Calculations on the reaction Hf* + 4 F* + 2 H2(g) → Hf vacancy + HfH2F2(g) + 2 HF(g) at a top Hf atom (originally bonded to 6 F) on HfF4(100) facet (1.52 nm^2 surface supercell) with r2SCAN+rVV10 (remark: this method missed its lab check on which materials etch) yield an overall ΔE per removed atom of 8.15 eV. With optB88-vdW on rev-vdW-DF2 geometries, we obtain for an ordered monolayer of the silanetriol C8H20O3Si (O-H* + R-Si(OH)3 → O-Si(OH)2R* + H2O, R = octyl) on silanol-terminated (101) alpha-cristobalite SiO2 with 4.9 Q³ Si-OH sites per nm² (Γ = 2.45 molecules nm⁻², 1/cell) (remark: this kind of calculation missed its lab check; such changes were mostly too negative; the silanes aren't cross-linked) a work function shift ΔΦ on coating (vacuum-level step, excluding band bending) of -0.03 eV. With r2SCAN with semicore states, we obtain for an O atom (bonded to 2 In, 1 Ga and 1 Zn at 1.86 to 2.40 Å) in InGaZnO4 (amorphous, low density, 5.53 g/cm³) (undefected host, quenched structure no. 4) (remark: such values missed their lab check; a learned potential made the glass; the sign means little, as η is near 1) a ¹⁷O quadrupolar coupling constant C_Q of -1.78 MHz. With r2SCAN+rVV10, we obtain for one V atom on free-standing monolayer 1H-MoS2 with O in place of both S atoms of one column (where it lands) a net atomic charge of V from Bader analysis of 1.24 e, a μ_V (Hirshfeld) of 2.41 μB, a total spin magnetic moment of 3 μB, a nearest-neighbour V–O distance of 1.79 Å, a nearest-neighbour V–S distance of 2.40 Å and a nearest-neighbour V–Mo distance of 2.56 Å. Calculations on decomposition of adsorbed CCHCHCC to adsorbed CCHCHC and adsorbed atomic carbon on the Ir(211) surface with non-spin-polarized r2SCAN+rVV10//rev-vdW-DF2 (remark: the same calculation in rev-vdW-DF2 missed its lab check; these minima needn't be the lowest) yield a forward reaction barrier relative to the local minimum directly before the TS of 0.998 eV and a transition-state energy relative to the local minimum just after it on the reaction path of 0.093 eV. Calculations on a Zn atom (bonded to 4 O; 3.52 Å from the defect) at an O vacancy holding two H (charge 0; as two H on metals; the missing O was bonded to 2 In and 1 Ga; nearest metals In at 1.8 Å, Ga at 1.8 Å, In at 2.3 Å, Ga at 3.1 Å and Ga at 3.2 Å) in amorphous phase of In-Ga-Zn-O with 1:3:2 cation stoichiometry with r2SCAN (remark: not checked against measurements; a learned potential made the glass; with the core hole its sign may differ) yield a ΔEB(Zn 1s, initial state) with respect to the pristine-film Zn average of 0.30 eV and a Zn 1s binding energy shift in the initial-state approximation, relative to the same atom without the defect of -0.12 eV. With TASK on r2SCAN geometries, we obtain for Si-doped GaN (P63mc, 2.78% of N sites substituted, 1.2×10²¹ cm⁻³) (neutral dopants in a periodic supercell, undoped r2SCAN lattice parameters, without SOC) (remark: not checked against measurements) a CBM shift upon doping, with host-core alignment of 0.112 eV, a retained spectral weight at the conduction band minimum (CBM) of 93 %, a CBM weight on Si of 0.8 % and an exchange splitting of the conduction band minimum (minority minus majority spin) of 0.018 eV. With PBEsol, we obtain for the band of the symmetric C-H stretch of CH3 bonded to C (one mode per cell) at the reacting site after the step EtSH → SEt* + H* (EtSH dissociates at a bond to H) on bare Mo(110) (1.1 nm² cell) (remark: such values missed their lab check in r2SCAN+rVV10; the product may have lower forms) a harmonic vibrational frequency of 2944 cm⁻¹.